When the point defect Ra_Rb (site 1 of 2) in hexagonal rubidium hexafluorogermanate (P6₃mc, #186) (site fraction 1/8) is calculated with DFT (PBEsol) (remark: doubtful: two programs disagree under PBEsol), the net spin moment of the cell is 0.440 μB and the largest spin moment on one atom is 0.122 μB.
We ran DFT (PBEsol) on La4PdSeS2 (P2/m) and found that its computed band gap is 0.00 eV.
When intermetallic WRu₂Ni₂ (Fmm2, #42) is calculated with DFT (PBEsol), the volume is 12.7 Å³/atom.
When L12 AuAg₃ is calculated with r2SCAN meta-GGA, the lattice constant a is 4.106 Å, the density is 12.48 g/cm³, the mean distance to the nearest neighbour is 2.904 Å and the mean distance from Ag to its 12 nearest neighbours is 2.904 Å.
Measurements on GaS (hexagonal, P63/mmc) find a formation enthalpy of -209.2 kJ/mol (298 K). We ran r2SCAN+D3(BJ) on gallium monosulfide (GaS) (C2/m, #12) and found that its energy of formation is -0.79 eV/atom.
When the point defect V_C× (site 2 of 3) in BeB₂C₂ (Pmmn, #59) (40-atom supercell, elemental reference states) is calculated with HSE06 hybrid DFT (remark: doubtful: it includes the strain energy of another functional's geometry), the defect formation energy is 5.14 eV.
When lanthanum rhodium silicide (LaRhSi₃) (I4mm, #107) is calculated with DFT (PBEsol), the density of states within about 0.4 eV of the Fermi level is 0.341 states/eV per atom.
When calcium lanthanum arsenide (CaLa₂As₂) (P4/mbm, #127) is calculated with DFT (PBEsol), the computed band gap is 0.00 eV.
We ran DFT (PBEsol) on the point defect Mo_W× (next to 4 Mo and 4 W) in intermetallic TaW₂Mo (F4̄3m, #216) (simulation box of 32 atoms) and found that its density of states within about 0.4 eV of the Fermi level is 0.461 states/eV per atom.
When Y3Sc2SiTe5 (C2/m) is calculated with HISS (remark: doubtful: it includes the strain energy of another functional's geometry), the energy of mixing from Sc5SiTe5 and Y5SiTe5 in the C2/m structure is 11.10 meV/atom.
We ran DFT (PBEsol) on the (110) facet of intermetallic HfIrSn (F4̄3m, #216) (film thickness 8.9 Å) and found that its density of states within about 0.2 eV of the Fermi level is 0.959 states/eV per atom.
We ran r2SCAN meta-GGA on Er2Zr2O7 (C2/m) and found that its volume is 16.2 Å³/atom.
When the (101̄0) facet of FrICl₂ (R3̄m, #166) (film thickness 10.9 Å) is calculated with SG4, the surface energy is 0.07 J/m2.
We ran DFT (PBEsol) on InAlGaP2As (C2) and found that its Vickers hardness (empirical estimate) is 5.919 GPa, its longitudinal speed of sound in a polycrystal is 5.455 km/s, its transverse speed of sound in a polycrystal is 3.037 km/s and its elastic Debye temperature is 355.7 K.
We ran vdW-DF2 on the point defect Rh_Ga× (8-fold site) in intermetallic CrRh₄Ga₃ (R3̄m, #166) (32-atom supercell, elemental reference states) (remark: doubtful: it includes the strain energy of another functional's geometry) and found that its defect formation energy is 1.54 eV.
We ran PBEsol+DMFT on intermetallic Ni₁₂Sn₃Bi (P4/mmm, #123) and found that its largest lasting moment of a d shell in the paramagnet is 0.077 μB and its largest instantaneous moment of a d shell is 0.989 μB.